First-principles data

## vapor-phase conversion of RuH3(O)F and SiH4 into RuH4(O) and SiH3F by exchange of ligands
r2SCAN-D4//ωB97X-D3(BJ) results
remark: not checked against measurements; a species has a lower, rearranged form
molar reaction enthalpy ΔrH at T = 298 K: -132.0 kJ mol⁻¹

## polar orthorhombic (Pca21) ZrO2 with Tm on 6.25% of the cation sites and compensating vacancies on 1.56% of the O sites, stress-free, one quasi-random Zr30Tm2O63 cell, uniform polarization reversal with oxygen crossing the cation planes, through Pbcm
DFT-LDA results
remark: the same calculation in r2SCAN+rVV10 missed its lab check; real films switch at far lower fields
forward intrinsic coercive field (maximum-slope estimate from the switching path): 16.2 MV/cm
intrinsic Ec from the steepest slope of the path (backward): 14.8 MV/cm

## interstitial H close to the interface of HfO2 on the In-terminated (001) surface of InAs, 1.8 Å into the InAs from interface 1, the upper cation-terminated (001) face of InAs against HfO2, bonded to 1 O at charge +1, bonded to 1 In at charge -1
HSE results
remark: one site in one model; its depth differs with its charge; this method missed its lab check
defect effective U parameter centered on charge state 0: -1.96 eV

## bare Pt(111), ordered monolayer of the amine C8H19N (R-NH2 → RNH2*, R = octyl), 4.28 molecules per nm², 2 per cell
r2SCAN+rVV10 on rev-vdW-DF2 geometries results
remark: not checked against measurements
grafting energy per molecule from the vapour onto the ungrafted surface (favourable when negative): -1.78 eV
work function of the bare surface: 5.84 eV

## reaction 3 MoO2Br2(g) + 4 NH3(g) → Mo(s) + 2 MoOBr3(g) + 2 H2(g) + 2 N2(g) + 4 H2O(g)
ωB97M(2) with measured sublimation enthalpies results
remark: the same calculation in ωB97M-V missed its lab check
ΔHr at 298 K: 1.88 eV

## 3C polytype of SiC (F-43m) with cadmium substituting for 3.12% of the carbon at a dopant density of 1.5×10²¹ cm⁻³, host at its undoped r2SCAN lattice constants, with an ordered array of neutral impurities
r²SCAN results
remark: not checked against measurements
mean lattice strain Δa/a on cell relaxation: 0.989 %
dopant lattice expansion coefficient β = (Δa/a)/N: 6.54 Å3
theoretical band gap change due to dopant-induced lattice strain alone: 0.019 eV

## ferroelectric lithium metaniobate, interstitial tantalum
DD-RSH-CAM results
remark: a lower state may be missing; spin-orbit coupling matters here, and is left out; less sure for a partly filled d or f shell; the guest may have taken a host atom's site; this method missed its lab check
(+4/+3) charge transition level below the CBM: 1.04 eV

## slab of orthorhombic Hf0.5Zr0.5O2 between the (001) faces of two tungsten electrodes, O atom (bonded to 2 Hf at 2.12 to 2.26 Å and 2 Zr at 2.17 to 2.23 Å; 3.6 Å from the defect's centre; 4.1 Å into the orthorhombic Hf0.5Zr0.5O2 from the electrode's outer plane that the polarization points towards) at interstitial H (1.4 Å outside the electrode's outer plane that the polarization points towards) in a stack
LAK ΔSCF on r2SCAN geometries results
remark: atoms' shifts narrowly missed their lab check; one small model of the interface; the shift's zero is unsure by a few tenths of an eV
ΔEB(O 1s) relative to the mean defect-free o-Hf0.5Zr0.5O2 line at 3–5.5 Å from the metal: 0.20 eV

## amorphous gallium zinc oxide with an atomic Ga:Zn ratio of 2:1, O atom (bonded to 2 Ga and 1 Zn; 3.24 Å from the defect) at an O vacancy (charge 0; the missing O was bonded to 2 Ga and 2 Zn; nearest metals Zn at 1.6 Å, Zn at 1.6 Å, Ga at 1.9 Å, Ga at 2.5 Å and Ga at 3.5 Å)
LAK on r2SCAN geometries results
remark: such values missed their lab check; a learned potential made the glass
oxygen-17 quadrupolar coupling C_Q: 4.85 MHz

## diamond cubic Si (Fd-3m), C on Si's site next to Te on Si's site, charge +1, spin 1/2, about C3v symmetry
HSE results
remark: sensitive to the k-mesh
total net spin on carbon atoms: 0.60 electrons
total net spin on silicon atoms: 0.34 electrons
total net spin on tellurium atoms: 0.06 electrons

## Ge-O bond breaking by aqueous HF/H3O⁺ etchant in the GeF3-OSi(OH)3 cluster model of Ge silicate, with 3 extra water molecules treated explicitly, 1 mol L⁻¹ preassembled etchant, via an associative pathway
ωB97M-V/SMD//B3LYP-D4 results
remark: this method missed its lab check
free energy ΔG of the fourth reaction intermediate referenced to infinitely separated reactants (adduct, 25 °C): -13.9 kJ mol⁻¹
Gibbs free energy of the fifth transition state (Ge–O bond cleavage) relative to the separated reactants at 25 °C: 6.5 kJ mol⁻¹
G_rel of the product complex (25 °C, reference: infinitely separated reactants): -6.6 kJ mol⁻¹

## a shorted capacitor of wurtzite Ga0.67Sc0.33N (0001) between Si-ended NiSi2(111) electrodes, 8 cation planes thick, ordered alloy with zigzag chains of the rarer cation, fluorite-type NiSi2 strained to fit the film, abrupt single-domain model, planes counted from the interface that the polarization points away from
r2SCAN+rVV10 results
remark: not checked against measurements
average cation charge from Bader analysis in cation layer 1: 1.69 e
average cation charge from Bader analysis in cation layer 2: 1.70 e
average cation charge from Bader analysis in cation layer 3: 1.70 e
average cation charge from Bader analysis in cation layer 4: 1.70 e
average cation charge from Bader analysis in cation layer 5: 1.70 e
average cation charge from Bader analysis in cation layer 6: 1.69 e